{"compound": "non-crystalline In–Ga–Zn oxide with [In]:[Ga]:[Zn] = 3:1:1", "system": "In atom (bonded to 5 O; 3.26 Å from the defect) at an O vacancy holding two H (charge 0; as two H on metals; the missing O was bonded to 3 In and 1 Ga; nearest metals Ga at 1.8 Å, In at 2.3 Å, In at 2.7 Å, In at 2.7 Å and In at 3.4 Å)", "method": "DFT (r2SCAN)", "remark": "not checked against measurements; a learned potential made the glass; with the core hole its sign may differ", "initial-state In 1s binding-energy shift (relative to its element's mean in the defect-free film) [eV]": -0.22, "initial-state In 1s binding-energy shift (relative to the same atom without the defect) [eV]": -0.22}
{"compound": "Y+Ta co-substituted ZrO2 with the tetragonal P42/nmc structure (cation-site fractions: 6.25% Y, 6.25% Ta)", "system": "zero stress, one Zr28Y2Ta2O64 special quasirandom structure (SQS)", "method": "DFT (LDA)", "remark": "not checked against measurements", "shortest edge of the pseudocubic cell [Å]": 5.036, "middle edge of the pseudocubic cell [Å]": 5.059, "longest edge of the pseudocubic cell [Å]": 5.103}
{"compound": "AlN(10-10) (initially clean) + 3.2 HBr(ads) per nm²", "system": "removal of one surface atom as NH3(g), cell area 0.93 nm²", "method": "r2SCAN+rVV10", "remark": "not checked against measurements; an upper bound", "removal energy (at the easiest site found, with any ligands taken from the surface) [eV]": 6.00}
{"compound": "ferroelectric lithium niobate", "space_group": "R3c", "system": "La incorporated on the Li sublattice (La_Li)", "method": "DFT (r2SCAN)", "remark": "this charge state isn't settled", "distance from the La atom to its nearest neighbour, O (charge +1) [Å]": 2.27, "displacement of the La atom from the lattice site (charge +1) [Å]": 0.49}
{"compound": "cubic cobalt disilicide", "space_group": "Fm-3m", "system": "freestanding 1.84-nm-thick (111)-oriented thin film, atomic layers: 18, termination: Si on Co (both faces), unrelaxed first interlayer spacing: 0.77 Å, temperature: 300 K, current direction: [10-1]", "method": "RPBE on rescaled r2SCAN geometries", "remark": "not checked against measurements", "ballistic conductance per width [G₀/nm]": 19.2, "ballistic conductance per cross-sectional area [×10¹⁵ S/m²]": 0.796, "ratio to the bulk's ballistic conductance per area": 1.02, "ratio to the bulk's conductivity (at the same constant relaxation time)": 0.759}
{"compound": "[Co(C3H4N2)(H2O)5]²⁺(aq)", "system": "octahedral, quartet, ligand bound by 1 ring N, protonated at ring N; ligand, in any protonation state: pyrazole", "method": "ωB97M-V/SMD//B3LYP-D4 with no outer waters", "Wiberg bond order from Co to the ligand's ring N": 0.23, "lowest Wiberg bond order from Co to water": 0.14, "highest Wiberg bond order from Co to water": 0.16}
{"compound": "bare Ru(0001)", "system": "reaction Ru(EtCp)2 → C14H17Ru* + H* (by C-H scission; Ru(EtCp)2 = bis(ethylcyclopentadienyl)ruthenium) at a full inhibitor layer of hexanethiol (bound by HexSH → C6H13S* + ½ H2; 5.7 per nm²), less one molecule per cell,, 1.57 nm² cell", "method": "rev-vdW-DF2//r2SCAN+rVV10", "remark": "not checked against measurements", "transition-state energy (relative to the separated reactants) [eV]": 1.41, "activation barrier (from the adsorbed state) [eV]": 1.91, "shift of the transition-state energy by the inhibitor (inhibited less uninhibited surface, each at its best site) [eV]": 3.25, "reaction energy (from the separated reactants to the adsorbed products) [eV]": 0.63}
{"compound": "the reaction 6 Al(CH3)3(g) + 1/2 [ScCl3]2(g) → Al3Sc(s) + 3 AlCl(g) + 18 CH3(g)", "method": "ωB97M(2) with measured sublimation enthalpies and rev-vdW-DF2's formation energy of the solid", "remark": "the same calculation in ωB97M-V missed its lab check", "reaction enthalpy at 298 K [eV]": 36.11}
{"compound": "Σ11(332)[1-10] symmetric tilt GB in fcc Rh", "method": "PBEsol + Landauer transport", "remark": "the same calculation in r2SCAN missed its lab check", "specific resistance [fΩ m²]": 0.329, "mean electron reflection probability [%]": 42.2, "Landauer conductance per area [×10¹⁵ S/m²]": 1.283}
{"compound": "non-crystalline In–Ga–Zn oxide with [In]:[Ga]:[Zn] = 3:1:2", "system": "O atom (bonded to 2 In and 1 Zn at 1.95 to 2.08 Å), quenched sample no. 7, free of defects", "method": "DFT (r2SCAN)", "remark": "such values missed their lab check; a learned potential made the glass", "quadrupole coupling C_Q of ¹⁷O [MHz]": 3.31, "field-gradient asymmetry η": 0.04}
{"compound": "NbBr5/SiH4/H2 thermal ALD of NbSi2 (dosed in that order) on Si-terminated NbSi2(10-12)", "system": "doses: 10 Pa for 2 s then 100 Pa for 10 s then 100 Pa for 10 s, with 5 s purges", "method": "a mean-field microkinetic model on RPBE//rev-vdW-DF2 (worse than guessing on published processes)", "remark": "this model missed its lab check; some by-products' volatility is assumed; saturation is unsure, as dense layers rebuild the surface; no growth of NbSi2; that may be false, as this functional puts deposition too far uphill; the amount may depend on the film's assumed reach", "net Nb growth per cycle (100 °C) [atoms/nm²]": -0.13, "net Si growth per cycle (100 °C) [atoms/nm²]": -0.27}
{"compound": "splitting of chemisorbed SiBr2Cl into adsorbed SiBrCl and a bromine adatom on Si-terminated C54-type TiSi2(111)", "method": "harmonic transition-state theory on optB88-vdW//rev-vdW-DF2", "remark": "the same calculation in rev-vdW-DF2 missed its lab check on barriers", "log10 of the forward rate constant in s⁻¹ (200 °C)": 11.1, "log10 of the forward rate constant in s⁻¹ (300 °C)": 11.4, "log10 of the forward rate constant in s⁻¹ (400 °C)": 11.5, "log10 of the backward rate constant in s⁻¹ (300 °C, per site at unit coverages)": 11.0}
{"compound": "Ag3BO3", "space_group": "R32", "method": "DFT (r2SCAN)", "remark": "the lattice has imaginary phonons at 295 K in one or more functionals", "lattice constant a (hexagonal axes) [Å]": 10.072, "lattice constant c (hexagonal axes) [Å]": 3.190}
{"compound": "gaseous C2F5CN⁺", "system": "doublet, much stretched, cation of: pentafluoropropionitrile", "method": "ωB97X-D3(BJ)", "remark": "DFT may falsely share the charge between the ion's pieces", "lowest Hirshfeld spin population on one C atom": 0.00, "highest Hirshfeld spin population on one C atom": 0.24, "Hirshfeld spin population on the N atom": 0.15}
{"compound": "amorphous Ga-Zn oxide (Ga:Zn = 1:5)", "system": "Zn atom (bonded to 4 O; 2.45 Å from the defect) at interstitial H (charge +1; as a hydroxyl; nearest metals Zn at 2.4 Å, Zn at 2.4 Å, Zn at 2.6 Å, Zn at 2.8 Å and Zn at 2.8 Å)", "method": "LAK on r2SCAN geometries", "remark": "such values missed their lab check; a learned potential made the glass; includes a lasting rearrangement of the glass", "quadrupole coupling C_Q of ⁶⁷Zn [MHz]": -18.7}
{"compound": "Al(N(CH3)2)2F adsorbed on Al/Ir-terminated IrAl(110)", "method": "r2SCAN+rVV10//rev-vdW-DF2", "remark": "the same calculation in rev-vdW-DF2 missed its lab check", "adsorption energy (negative if bound) [eV]": -3.22, "formation energy (against Al(s), CH4(g), NH3(g), HF(g) and H2(g)) [eV]": -0.77}